Ru3Ge5As2 (I-43m, No. 217) was studied in r2SCAN, where its E_form equals -0.2 eV atom⁻¹. EuAlSiH (P3m1) was studied in r2SCAN, where its E_form equals -0.6 eV atom⁻¹. ThTl3 (Pm-3m) was studied in r2SCAN, where its E_form equals -0.2 eV atom⁻¹. TbCo2P2 (I4/mmm, No. 139) was studied in r2SCAN, where its E_form equals -1.0 eV atom⁻¹. Within r2SCAN, CsFeF4 (P4/mmm, No. 123) is found to have an E_form of -2.8 eV atom⁻¹. Within PBE, CsPa3As4 (R-3m, No. 166) is found to have an E_form of -0.9 eV atom⁻¹. Rb26Si6O25 (P-3) was studied in r2SCAN, where its E_form equals -2.1 eV atom⁻¹. Ba2ErSbO6 (Fm-3m) was studied in r2SCAN, where its E_form equals -3.0 eV atom⁻¹. Within r2SCAN, YCuIn (P-62m, No. 189) is found to have an E_form of -0.5 eV atom⁻¹. Within PBE, CsPa2As3 (P-3m1) is found to have an E_form of -0.9 eV atom⁻¹. Within r2SCAN, LaRhGe (P4/nmm, No. 129) is found to have an E_form of -0.9 eV atom⁻¹. Within r2SCAN, CaCeBi2O6 (P-1, No. 2) is found to have an E_form of -2.4 eV atom⁻¹. Within r2SCAN, TaNbMo (Fmm2) is found to have an E_form of -0.1 eV atom⁻¹. Within r2SCAN+rVV10, SrCdSnS4 (I-4) is found to have an E_form of -1.1 eV atom⁻¹. Within r2SCAN+rVV10, BiGaO3 (R-3, No. 148) is found to have an E_form of -1.7 eV atom⁻¹. Na3ErCl6 (Pca21) was studied in r2SCAN+rVV10, where its E_form equals -2.4 eV atom⁻¹.